{"compound": "Na2SrBr4", "space_group": "C2/m", "method": "r2SCAN+D3(BJ)-ATM", "mean atomic volume [Å³ per atom]": 31.7}
{"compound": "ZnCaPH", "space_group": "R-3m, No. 166", "method": "GGA-PBEsol", "bulk modulus K [GPa]": 67}
{"compound": "PbTi3", "space_group": "P6_3/mmc, No. 194", "method": "MACE-MPA-0 (machine-learned potential)", "remark": "without LO-TO splitting", "highest optical phonon frequency at Γ [cm⁻¹]": 178}
{"compound": "Cd3Sb2", "space_group": "P-3m1", "system": "on the lattice of In3Sb2", "method": "WC", "density of states within about 0.2 eV of the Fermi energy [states/eV per atom]": 0.473}
{"compound": "CaBaF4", "space_group": "Cmcm, No. 63", "method": "r²SCAN", "CBM effective mass [m0]": 0.67}
{"compound": "NbHgI4", "space_group": "C2/m", "method": "rVV10", "bulk modulus K [GPa]": 12}
{"compound": "ZnLuPO", "space_group": "R-3m, No. 166", "method": "GGA-PBEsol", "CBM effective mass [m0]": 0.32}
{"compound": "WScBaNaO6", "space_group": "F-43m, No. 216", "method": "HSE", "remark": "doubtful", "CBM effective mass [m0]": 0.61}
{"compound": "Y6Ge2TeSe3", "space_group": "C2, No. 5", "method": "GGA-PBEsol", "mean atomic volume [Å³ per atom]": 24.5}
{"compound": "L12 Cu3Pd", "system": "pressurized to 1.5 GPa", "method": "MEAM (force field)", "remark": "without LO-TO splitting", "highest optical phonon frequency at Γ [cm⁻¹]": 217}
{"compound": "GaGeSbSe4", "space_group": "R3m, No. 160", "method": "HSE", "remark": "doubtful: it includes the strain energy of another functional's geometry", "E_f [eV per atom]": -0.29}
{"compound": "OsLiCsO4", "space_group": "I-4, No. 82", "method": "GGA-PBEsol", "CBM effective mass [m0]": 7.27}